Q: What does PBEsol+D3(BJ) give for sinoite (Si2N2O) (-1% strain applied along the [001] axis)?
A: The calculated min. direct gap is 5.504 eV.

Task: estimate the GGA-PBEsol result for a two-dimensional crystal of ZrSnS2Se2 (uniaxially strained by -2% along a shortest lattice vector).
Answer: calculated band gap E_g 0.00 eV

Task: estimate the GGA-PBE result for GaAl2P3 (gallium aluminum phosphide) (space group Cc) (+3.6% biaxial (010) strain at constant perpendicular cell length).
Answer: orientationally averaged effective hole mass (harmonic average) 0.278 mₑ, strain energy per atom 30.52 meV/atom and mean in-plane stress (negative in compression) 6.108 GPa

Q: What does GGA-PBEsol give for WGe (space group Pmma)?
A: The crystal density is 14.26 g/cm^3, the mean nearest-neighbour (NN) spacing is 2.677 Å, the lattice constant a is 4.398 Å, the lattice constant b is 3.105 Å, the length of lattice vector c is 4.373 Å and the mean bond length between the Ge site and its 12 nearest neighbours is 2.821 Å.